Simulation summary

crystal  system  theory  remark  harmonic wavenumber [cm-1]
Si(001)-2×1 without spectator adsorbates  band of the rock of SiH2 bonded to Ge and Si (mixed with the motion of the slab's own bonds; one mode per cell) at the reacting site before the step SiH2* → SiH* + H* (bridging neighbouring atoms of two dimers in one row (Si and Ge)), 2.4 nm² cell  GGA-PBEsol  -  384
(101)-oriented alpha-cristobalite SiO2 with 4.9 Q3 Si-OH surface sites per nm²  band of the O-H stretch of OH bonded to Si (the higher in wavenumber of 2 such; one mode per cell) at the reacting site after the step O-H* + SiH2I2 → O-SiH2I* + HI, 1.6 nm² cell  rev-vdW-DF2  such values missed their lab check in r2SCAN+rVV10; the product may have lower forms  3708